| formula | symmetry | case | functional | result |
|---|---|---|---|---|
| Hf₂ZrNbN₄ | Pmm2 | - | BLYP | D(E) averaged from about 0.4 eV below to about 0.4 eV above EF 0.333 states/eV per atom |
| Pt2Si | P-62m | Ni substituting for Pt (11-fold site), 16.7% Ni | r2SCAN meta-GGA | D(E) averaged from about 0.4 eV below to about 0.4 eV above EF 0.267 states/eV per atom |
| Co₂WSi₂ | I4/mmm | molybdenum incorporated on the tungsten sublattice, on 1 of 5 sublattice sites | HSE12s | D(E) averaged from about 0.4 eV below to about 0.4 eV above EF 0.386 states/eV per atom |
| BaPdAg₂In₄ | R3̄m | - | HSE06 hybrid DFT | D(E) averaged from about 0.4 eV below to about 0.4 eV above EF 0.353 states/eV per atom |
| BaMgAu₂Al₂ | P3̄m1 | lanthanum incorporated on the barium sublattice, on 1 of 9 sublattice sites | r2SCAN meta-GGA | D(E) averaged from about 0.4 eV below to about 0.4 eV above EF 0.413 states/eV per atom |
| VTa₄NbC₆ | P3m1 | - | r²SCAN+SOC | D(E) averaged from about 0.4 eV below to about 0.4 eV above EF 0.346 states/eV per atom |
| ZrTiSe4 | P2/m | - | HSE06+D3(BJ) | D(E) averaged from about 0.4 eV below to about 0.4 eV above EF 0.089 states/eV per atom |
| ordered Zr₀.₂₅Ti₀.₇₅V₂ | P3m1 | iron incorporated on the vanadium sublattice (site 1 of 4), on 1 of 24 sublattice sites | vdW-DF3-opt1 | D(E) averaged from about 0.4 eV below to about 0.4 eV above EF 1.660 states/eV per atom |
| Nb2Ru | P-3m1 | - | GGA-PBEsol | D(E) averaged from about 0.4 eV below to about 0.4 eV above EF 0.621 states/eV per atom |
| Ta₅V₂C₇ | R3̄m | nitrogen incorporated on the carbon sublattice (site 3 of 4), with 4.76% nitrogen | HSE06 hybrid DFT | D(E) averaged from about 0.4 eV below to about 0.4 eV above EF 0.288 states/eV per atom |
| Ni₃CuAl₆ | P3m1 | gold incorporated on the copper sublattice, on 1 of 4 sublattice sites | GGA-PBEsol | D(E) averaged from about 0.4 eV below to about 0.4 eV above EF 0.230 states/eV per atom |
| SnTe₂ | P3̄m1 | - | r²SCAN+D3(BJ) | D(E) averaged from about 0.4 eV below to about 0.4 eV above EF 0.501 states/eV per atom |
| BaPb₃V₂O₈ | Amm2 | - | GGA-PBEsol | D(E) averaged from about 0.4 eV below to about 0.4 eV above EF 0.305 states/eV per atom; spin polarization near the Fermi level 77.73 %; largest atomic spin magnetic moment 0.711 Bohr magnetons |
| Sr₂Au₇Zn | P4̄m2 | - | r2SCAN meta-GGA | D(E) averaged from about 0.4 eV below to about 0.4 eV above EF 0.373 states/eV per atom |
| Ta₂Nb₃VN₆ | P6̄m2 | - | MVS | D(E) averaged from about 0.4 eV below to about 0.4 eV above EF 0.231 states/eV per atom |
| Mg₃ZnIn | C2/m | - | SCAN+rVV10 | D(E) averaged from about 0.4 eV below to about 0.4 eV above EF 0.365 states/eV per atom |
| Ti₂Si₃ | P6₃/mmc | neutral missing titanium atom, 40 atoms/cell | DFT-LDA | D(E) averaged from about 0.4 eV below to about 0.4 eV above EF 0.577 states/eV per atom |
| TiCo₇Al₈ | Fd3̄m | dopants far apart | DFT-LDA | D(E) averaged from about 0.4 eV below to about 0.4 eV above EF 0.682 states/eV per atom; spin polarization near the Fermi level 15.93 %; M_tot per cell 3.774 Bohr magnetons; largest atomic spin magnetic moment 0.732 Bohr magnetons |
| BaSrNiPtPb₆ | Amm2 | - | rMGGAC | D(E) averaged from about 0.4 eV below to about 0.4 eV above EF 0.409 states/eV per atom |
| Nb₂GaC | R3̄m | - | HSE06 hybrid DFT | D(E) averaged from about 0.4 eV below to about 0.4 eV above EF 0.370 states/eV per atom |
| Mo₄Al₃ | I4/mmm | manganese incorporated on the molybdenum sublattice (next to 6 Al and 8 Mo), on 1 of 20 sublattice sites | r2SCAN meta-GGA | D(E) averaged from about 0.4 eV below to about 0.4 eV above EF 0.509 states/eV per atom |
| Ba2Pt4Ga3Sb | C222 | Pd substituting for Pt (site 1 of 3), 1 in 12 | HSE06 hybrid DFT | D(E) averaged from about 0.4 eV below to about 0.4 eV above EF 0.322 states/eV per atom |
| Y₃Au₂Al | P4/mmm | neutral boron interstitial, 24 atoms/cell | HSE12 | D(E) averaged from about 0.4 eV below to about 0.4 eV above EF 0.408 states/eV per atom |
| GeP₂ | Pa3̄ | - | PBEsol+D3(BJ) | D(E) averaged from about 0.4 eV below to about 0.4 eV above EF 0.272 states/eV per atom |